{"compound": "Pca2_1 Hf0.5Zr0.5O2 (100) slab in vacuum (6 cation layers)", "system": "polar axis c, Hf and Zr in alternate planes, 1×2 cell, bare, doped with 1 Ta for Hf and 1 N for O per 51 Å² cell, dopants in the second cation layer at the face with the lower vacuum level before doping", "method": "PBEsol on r2SCAN+rVV10 geometries", "remark": "not checked against measurements; the doped film is only metastable", "Ta substitution energy, monoclinic TaON in, monoclinic HfO2 out [eV per Ta]": 0.403, "dopant-induced change in the vacuum energy difference across the slab (surface with higher E_vac before doping minus the opposite surface) [eV]": 0.07}